Computed values

compound & space group & case & functional & remark & result \\
\hline
gas-phase ligand exchange Ru(Me-amd)2(CO)2 + SiH(CH3)3 → RuH(Me-amd)(CO)2 + Si(CH3)3(N(C(CH3)(NCH3))(CH3)) & - & Me-amd: N,N'-dimethylacetamidinate & PW6B95-D3(BJ)//ωB97X-D3(BJ) & not checked against measurements; part of the path wasn't followed, so the barrier may be higher & ΔH‡ (298 K, singlet path, vs. separated reactants) 83.2 kJ mol⁻¹ \\
bare tetragonal SrTiO3(001), TiO2-ended & - & ordered monolayer of the phosphonic acid C12H27O3P (R-PO(OH)2 → RPO3H* + H*, R = dodecyl, H* on a surface anion), 2.2 molecules per nm², 2 per cell & optB88-vdW on rev-vdW-DF2 geometries & this kind of calculation missed its lab check; such changes were mostly too negative & coating-induced work function change Δφ from the vacuum level shift under flat-band conditions -0.67 eV \\
hafnon (HfSiO4) & - & Ti-on-Hf substitution complexed with a P-on-Si substitution (Ti_Hf–P_Si), charge -3, spin 1, about C1 symmetry, nucleus: O with 1 Si at 1.60 Å, 1 Ti at 2.10 Å and 1 Hf at 2.13 Å, 2.1 Å from the atom with the most spin & HSE06 & - & ¹⁷O A-tensor eigenvalue of smallest magnitude 4.93 MHz; ¹⁷O principal hyperfine coupling constant (middle by magnitude) 5.37 MHz; largest-magnitude principal value of the ¹⁷O hyperfine tensor 5.58 MHz; core contribution to the ¹⁷O Fermi contact term 0.24 MHz \\
HCl/hydroxylated m-ZrO2(-111), θ(HCl) = 3.0 nm⁻², bridging OH before adsorption 4.5 nm⁻² & - & 1.33 nm^2 surface supercell & r2SCAN+rVV10 & a rebuilt layer, which a real surface needn't reach & mean Bader charge per added hydrogen atom bonded to 1 O 0.62 e; average H-O distance for added H with 1 bonded O neighbors 0.978 angstrom \\
amorphous SiO2 surface with an OH density of 4.1 nm⁻² & - & reaction O-H* + O-AlBr2* → (O)2AlBr* + HBr (later ligand exchange; following O-H* + AlBr3 → O-AlBr2* + HBr; the grafted Al is bonded to one O and one OH of the surface), periodic surface cell, 1.45 nm² & HSE06-D3(BJ)//r2SCAN+rVV10 & not checked against measurements; one patch of a glass that a learned potential made; other bonds change too & E_rxn to fully separated products 1.88 eV; reaction energy to the adsorbed products, before desorption 1.00 eV; E_des of the gaseous product 0.87 eV \\
reaction chd* → cyclo[CH2CHCHCHCHCH]* + H* on Ir(111) precovered with 1.9 (Cp) per nm² & - & 1.61 nm² cell, chd: 1,3-cyclohexadiene & r2SCAN+rVV10//rev-vdW-DF2 & the same calculation in rev-vdW-DF2 missed its lab check on clean surfaces' barriers; the layer has a lower arrangement that the search missed; any barrier to entering the layer is left out & TS energy vs. gas-phase reactant -2.00 eV \\
aqueous reaction of HF2⁻ and NH4⁺ with Si(NH2)F2-N(SiH3)2 (a model cluster for Si3N4) that breaks the Si–N bond & - & 3 extra explicit H2O, [preassociated etchant] = 1 M, associative mechanism & ωB97M-V/C-PCM//B3LYP-D4 & this method missed its lab check; probably overstates the barrier, as another protonated group would leave first; ωB97M-V's Si-N barriers are far below those from measured etch rates & Gibbs energy of activation at 25 °C taken as the largest increase from the reactants or any preceding minimum 38.1 kJ mol⁻¹; lg(k/s⁻¹) per bond from Eyring theory at 25 °C and c(preassociated etchant) = 1 mol/L 6.1 \\
interstitial H in amorphous In-Ga oxide (In:Ga = 1:1) & - & Fermi level at the conduction band minimum, against ½H2 & r2SCAN & a learned potential made the glass; the activation energy is too high, to judge by measurements & standard deviation over samples of the lowest formation energy plus long-range migration barrier, charge +1 0.12 eV \\
the gas-phase protolysis GeCl4 + CH3CH2OH → GeCl3OCH2CH3 + HCl & - & - & transition-state theory with Eckart tunneling on r2SCAN-D4//ωB97X-D3(BJ) & the same calculation in ωB97M-V missed its lab check on rates & common logarithm of the high-pressure limiting rate coefficient in cm³ molecule⁻¹ s⁻¹ at 100 °C -21.9; common logarithm of the high-pressure limiting rate coefficient in cm³ molecule⁻¹ s⁻¹ at 200 °C -20.4; common logarithm of the high-pressure limiting rate coefficient in cm³ molecule⁻¹ s⁻¹ at 300 °C -19.4; common logarithm of the high-pressure limiting rate coefficient in cm³ molecule⁻¹ s⁻¹ at 400 °C -18.6 \\
monoclinic Hf0.5Zr0.5O2 (P21/c) & - & on a (101) polar-phase template at -2% epitaxial strain, in its own energetically favored orientation, one Hf16Zr16O64 quasirandom configuration & LDA & not checked against measurements; the monoclinic phase is strongly distorted & total energy difference with respect to the Pca2_1 ferroelectric film 41.5 meV per formula unit \\
wurtzite ZnO & P63mc & Li on Zn's site, charge -1, C3v symmetry, local vibrational mode: the 2nd highest of 2, in a phonon gap & r2SCAN & - & KE(O)/KE(mode) for O at 1.97 Å from defect Li (3rd highest ratio of 3 such atoms) 0.04 \\
bixbyite In2O3(111) ALD starting surface with 3.4 bridging hydroxyls (OH) per nm² & - & reaction O-H* + InMe2(dmp) → O-InMe2* + NMe2Pr (first ligand exchange; dmp = 3-dimethylaminopropyl), periodic surface cell, 1.78 nm² & r2SCAN+rVV10 & this method missed its lab check on barriers; a higher saddle may lie on the way & activation barrier from the adsorbed state 0.81 eV; ΔE‡ measured from the infinitely separated reactants -0.44 eV; reverse activation barrier measured from the adsorbed final state 1.19 eV \\